First-principles data

Calculations on fergusonite lutetium orthotantalate (C2/c) with r2SCAN yield a ratio of bulk to shear moduli (K/G) of 2.19, a longitudinal sound velocity of 5.34 km/s, a transverse acoustic velocity of 2.84 km/s, a v_m of 3.18 km/s, a Θ_D of 415 K and a κ_min of 1.2 W/m-K.
Calculations on Cs2C2O4 (P21/c) with r2SCAN yield a ratio of bulk to shear moduli (K/G) of 2.51, a longitudinal sound velocity of 3.08 km/s, a transverse acoustic velocity of 1.57 km/s, a v_m of 1.76 km/s, a Θ_D of 195 K and a κ_min of 0.48 W/m-K.
With r2SCAN, we obtain for Sr4Ga3Sn (Pmm2) (remark: metallic, and in good metals electrons carry most of the heat) a ratio of bulk to shear moduli (K/G) of 1.49, a longitudinal sound velocity of 3.81 km/s, a transverse acoustic velocity of 2.27 km/s, a v_m of 2.51 km/s, a Θ_D of 235 K and a κ_min of 0.46 W/m-K.
With r2SCAN, we obtain for CrFeRuGe (F-43m) (remark: metallic, and in good metals electrons carry most of the heat) a ratio of bulk to shear moduli (K/G) of 1.66, a longitudinal sound velocity of 6.35 km/s, a transverse acoustic velocity of 3.67 km/s, a v_m of 4.07 km/s, a Θ_D of 523 K and a κ_min of 1.4 W/m-K.
Calculations on La6YTe8 (Fm-3m) with r2SCAN+rVV10 (remark: metallic, and in good metals electrons carry most of the heat) yield a ratio of bulk to shear moduli (K/G) of 1.98, a longitudinal sound velocity of 3.77 km/s, a transverse acoustic velocity of 2.07 km/s, a v_m of 2.31 km/s, a Θ_D of 210 K and a κ_min of 0.41 W/m-K.
Calculations on Y4Ni6Al23 (C2/m) with r2SCAN (remark: metallic, and in good metals electrons carry most of the heat) yield a ratio of bulk to shear moduli (K/G) of 1.52, a longitudinal sound velocity of 6.96 km/s, a transverse acoustic velocity of 4.12 km/s, a v_m of 4.56 km/s, a Θ_D of 536 K and a κ_min of 1.3 W/m-K.
Calculations on MgFeTi4O10 (Amm2) with r2SCAN+U yield a ratio of bulk to shear moduli (K/G) of 2.50, a longitudinal sound velocity of 8.44 km/s, a transverse acoustic velocity of 4.31 km/s, a v_m of 4.83 km/s, a Θ_D of 636 K and a κ_min of 1.9 W/m-K.
With r2SCAN, we obtain for Cr2Pt8P (P4/mmm) (remark: metallic, and in good metals electrons carry most of the heat) a ratio of bulk to shear moduli (K/G) of 2.90, a longitudinal sound velocity of 4.47 km/s, a transverse acoustic velocity of 2.18 km/s, a v_m of 2.44 km/s, a Θ_D of 295 K and a κ_min of 0.81 W/m-K.